Computed values

At the r2SCAN level, vacancy-assisted Os migration in ScAl (Pm-3m, no. 221) (Al sublattice, paired with V_Al, rich limits at the elemental references or the onset of spontaneous vacancy formation, other compounds not considered) (remark: this method missed its lab check; diffusion in real samples may be far faster) shows an E_a for diffusion, equilibrium c_v, Sc-rich of 3.31 eV and an E_a for diffusion, equilibrium c_v, Al-rich of 4.30 eV.

At the RPBE//rev-vdW-DF2 level, the reaction Co(tmeda)Cl2* → CoCl2* + tmeda* on Si-terminated CoSi2(111) precovered with 2.7 N(CH3)2 per nm² (1.49 nm² cell, tmeda: tetramethylethylenediamine) (remark: a bond is so stretched that an adsorbate may be little more than its pieces; includes a transfer of charge that depends on the cell, and is probably overstated; DFT didn't follow the whole path; further bonds break past the saddle; the reactant is unbound in this method, so this means little; the top lies below the separated reactants or products) shows an activation energy from the adsorbed reactant of -0.16 eV.

At the r2SCAN ΔSCF on r2SCAN+rVV10 geometries level, a Cl atom (in ClHSi; bonded to Si; accepting an H bond from O) of the adsorbed product of the step O-H* + O-SiHCl2* → (O)2SiHCl* + HCl (earlier: SiHCl3 binds at O-H and loses Cl as HCl) on hydroxylated α-Al2O3(0001), with 15.3 bridging OH per nm² (coverage 0.73 per nm²) (remark: its lab check passed, but had no case like this; the product may have lower forms) shows a binding energy E_b of the chlorine 2p3/2 level with respect to the vacuum level of the surface without adsorbates (calibrated to one measured line) of 203.06 eV.

According to RPBE//rev-vdW-DF2, the reaction SiH2I2* → SiHI2* + H* on Si-terminated MnP-type RhSi(011) (axes b < a < c) precovered with 4.4 PF3 per nm² (periodic surface cell of 1.58 square nanometres) (remark: the reactant is unbound in this method, so this means little) has an activation energy from the adsorbed reactant of 2.14 eV.